DFT results

Within ωB97X-D3(BJ), gaseous Ru(O2CH)2⁻ (doublet, anion of: bis(formato)ruthenium) (remark: a ground state's spin is unsure) is found to have a ruthenium–oxygen distance (centre to ligand) of 2.160 Å, a minimum O-Ru-O angle of 61 ° and a widest angle at ruthenium between two Ru–O bonds of 180 °. Within PBEsol at r2SCAN's lattice, a vacancy on the oxygen sublattice paired with a substitutional silicon impurity at the hafnium site (VO–SiHf) in m-hafnium dioxide (q = -1, 3-coordinate O site, point group C1) is found to have a mean Si–O distance (defect Si to 2 O neighbours) of 1.737 Å. the gas-phase dissociative ionization e⁻ + Al(CH2Ph)Cl2 → Al(CH2Ph)Cl + Cl⁺ + 2 e⁻ was studied in B2GP-PLYP-D3(BJ)//ωB97X-D3(BJ) (remark: not checked against measurements), where its reaction threshold energy from thermochemistry at 0 K equals 17.90 eV. Ru on Nb's site in ferroelectric LiNbO3 [R3c] was studied in G0W0 from r2SCAN + r2SCAN relaxation energies (remark: less sure for a partly filled d or f shell; the host's gap is unsure; not converged with the cell's size; not checked against measurements), where its (-2/-3) level relative to the valence band maximum equals 4.14 eV.